DFT results

| compound | space group | functional | result |
|---|---|---|---|
| tetragonal Ga$_3$Al$_2$N$_2$P$_3$ | I-4m2, no. 119 | MACE-MPA-0 (machine-learned potential) | elastic constant C$_{44}$ 61.09 GPa; VRH Poisson's ratio 0.311; Vickers hardness (empirical model) 6.649 GPa; longitudinal wave speed c$_L$ in a polycrystal 6.409 km/s; transverse wave speed c$_T$ in a polycrystalline solid 3.355 km/s; Debye temperature derived from elastic moduli 440.6 K |
| MgHgSi2P4 | I-4 | r2SCAN | elastic constant C$_{44}$ 56.02 GPa; VRH Poisson's ratio 0.284; longitudinal wave speed c$_L$ in a polycrystal 5.856 km/s; transverse wave speed c$_T$ in a polycrystalline solid 3.215 km/s; Debye temperature derived from elastic moduli 386.9 K |